{"formula": "AlThSbO6", "sg": "P312", "xc": "DFT (r2SCAN)", "electron effective mass m* [m_e]": 0.68}
{"formula": "UInMg2S6", "sg": "#146", "xc": "DFT (r2SCAN)", "electron effective mass m* [m_e]": 1.60}
{"formula": "Ba2IClF2", "sg": "#99", "xc": "r2SCAN+rVV10", "electron effective mass m* [m_e]": 0.52}
{"formula": "SnMg2S4", "sg": "#91", "xc": "DFT (r2SCAN)", "electron effective mass m* [m_e]": 0.68}
{"formula": "V4OF11", "sg": "#1", "xc": "r2SCAN+U", "electron effective mass m* [m_e]": 13.00}
{"formula": "β-beryllium monoxide", "xc": "DFT (r2SCAN)", "electron effective mass m* [m_e]": 0.59}
{"formula": "CaSrBa2Sb2O", "sg": "#71", "xc": "r2SCAN+rVV10", "electron effective mass m* [m_e]": 0.22}
{"formula": "Nb4HfBa3O15", "sg": "#100", "xc": "DFT (r2SCAN)", "electron effective mass m* [m_e]": 1.30}
{"formula": "AlBaNaS3", "sg": "#62", "xc": "DFT (r2SCAN)", "electron effective mass m* [m_e]": 0.66}
{"formula": "3R-moly disulfide", "sg": "#160", "experiment": "MoS2 (P63/mmc): electron mass 0.85 m_e (approximate, electron-doped surface layer, density of order 1e13 cm-2, ARPES)", "xc": "r2SCAN+rVV10", "electron effective mass m* [m_e]": 0.72}
{"formula": "CaCoSe2O8", "sg": "#148", "xc": "r2SCAN+U", "electron effective mass m* [m_e]": 0.50}
{"formula": "Ga2BaBr6", "sg": "#146", "xc": "r2SCAN+rVV10", "electron effective mass m* [m_e]": 1.30}
{"formula": "Be2HgBaF8", "sg": "#12", "xc": "DFT (r2SCAN)", "electron effective mass m* [m_e]": 1.20}
{"formula": "Mn4Be3Ge3O12S", "sg": "#218", "xc": "r2SCAN+U", "electron effective mass m* [m_e]": 0.43}
{"formula": "AlScBi2O6", "sg": "#14", "xc": "DFT (r2SCAN)", "electron effective mass m* [m_e]": 0.66}
{"formula": "YHo2K3O6", "sg": "#12", "xc": "DFT (r2SCAN)", "electron effective mass m* [m_e]": 0.68}